formula; symmetry; theory; remark; result
Na10CuAgAs4; P2/m; HSE06 hybrid DFT; -; median photon energy of the optical transitions 3.856 eV
rhombohedral MnNiCa3O6; R-3c; r2SCAN meta-GGA; not the ground state; median photon energy of the optical transitions 6.902 eV
orthorhombic AlGa2BiN4; Ama2; BEEF-vdW; -; median photon energy of the optical transitions 5.218 eV
hexagonal CaP; P-62m; r²SCAN+D4; -; median photon energy of the optical transitions 4.425 eV
Cd2GeSe4; Fmm2; HSEsol; -; median photon energy of the optical transitions 5.718 eV
Cs2H2SSe; P-1; r2SCAN meta-GGA; -; median photon energy of the optical transitions 8.255 eV
rhombohedral Ge3NO4F3; R3; r²SCAN+rVV10; -; median photon energy of the optical transitions 7.334 eV
orthorhombic Cu2GeSe3; Cmc2_1; r2SCAN meta-GGA; -; median photon energy of the optical transitions 2.300 eV
wurtzite-stannite HgAg2GeS4; -; HSE06 hybrid DFT; -; median photon energy of the optical transitions 6.437 eV
orthorhombic TeSeO4; Ima2; HSE06 hybrid DFT; -; median photon energy of the optical transitions 7.787 eV
rhombohedral In6TeO12; R-3; TASK; -; median photon energy of the optical transitions 10.51 eV
orthorhombic Cu2SiSeTe2; Cmc2_1; HSE06 hybrid DFT; -; median photon energy of the optical transitions 4.013 eV
orthorhombic Cr2InSc3O12; Amm2; GGA-PBEsol; -; "median photon energy of the optical transitions 5.479 eV; ΔE_mix vs. I-42m In2CrO6 and I-42m Sc2CrO6 10.03 meV per atom"
monoclinic ordered GeSe0.25Te0.125S0.625; Cm; GW (G0W0 from HSE06); doubtful; median photon energy of the optical transitions 1.980 eV
triclinic Ga6InAl5O18; P1; HSE06 hybrid DFT; -; median photon energy of the optical transitions 12.60 eV
rock-salt PbSe; Fm-3m; rSCAN; -; median photon energy of the optical transitions 2.874 eV
tetragonal ordered Si0.25Ge0.75O2; P-4; r2SCAN meta-GGA; -; "median photon energy of the optical transitions 11.76 eV; ΔE_mix vs. I-42d SiO2 and I-42d GeO2 9.253 meV per atom"
orthorhombic ordered Zr0.5Ti0.5O2; Pmc2_1; TASK; -; median photon energy of the optical transitions 7.793 eV
monoclinic Sr2TeSeV4O16; C2/m; r2SCAN meta-GGA; -; median photon energy of the optical transitions 5.838 eV
α-PbO2-type GeO2; Pbcn; DD-r²SCANH; -; median photon energy of the optical transitions 13.79 eV
rhombohedral Ga3In3PAs5; R3; HSE06 hybrid DFT; -; median photon energy of the optical transitions 4.457 eV
trigonal ordered InSn0.5Si0.5O3; P31m; HSE06 hybrid DFT; -; "median photon energy of the optical transitions 9.678 eV; ΔE_mix vs. P-31m InSiO3 and P-31m InSnO3 -17.45 meV per atom"
monoclinic ordered RhPSe0.5S0.5; P2_1; AM05; -; median photon energy of the optical transitions 3.200 eV
Li4Hf3TiRh4Pb4; P-43m; EV93; -; median photon energy of the optical transitions 2.848 eV